formula; case; method; remark; result
α-cristobalite SiO2(101) with 4.9 single silanols per nm²; "reaction Al-O-H* + ZrCl4 → Al-O-ZrCl3* + HCl (next cycle's ligand exchange; following O-H* + AlMe3 → O-AlMe2* + CH4 and then O-AlMe2* + H2O → O-AlMe(OH)* + CH4 and then O-AlMe(OH)* + H2O → O-Al(OH)2* + CH4; the grafted Al is bonded to one O and one OH of the surface), 1.63 nm² cell"; r²SCAN+rVV10; "this method missed its lab check on barriers; the starting surface has a lower form"; "activation energy from the adsorbed state 1.07 eV; transition state energy E_TS referenced to the non-interacting reactants -0.72 eV; back-reaction barrier from the surface-bound products 0.23 eV; largest energy rise from any state to any later state along the reaction coordinate, including product desorption 1.30 eV"
Ge(111), with one H on each top Ge atom; etch step (*Ge)SiBr3 + HF(g) + H2O(g) → *GeH + H2O(g) + SiBr3F(g) (HF breaking the last Si-Ge back bond, with H2O as the proton's relay), 1.25 nm² cell; HSE06-D3(BJ)//r²SCAN+rVV10; "r2SCAN+rVV10 missed its lab check on barriers; a higher saddle may lie on the way; the saddle covers only a later part of the step"; "activation energy from the adsorbed state 1.94 eV; transition state energy E_TS referenced to the free reactants 1.17 eV"
F-terminated Si(111); reaction H(g) + F* → HF(g) (abstraction by a radical) at a surface Si atom, cell cross-section 1.15 nm² parallel to the surface; rev-vdW-DF2//r²SCAN+rVV10; r2SCAN+rVV10 missed its lab check on barriers; "activation energy from the adsorbed state 0.63 eV; relative energy of the transition state (zero = separated reactants) 0.58 eV; reverse barrier height with respect to the products in their adsorbed state 1.22 eV; overall barrier height, largest energy difference between any state and a later, higher one, counting desorption 0.63 eV"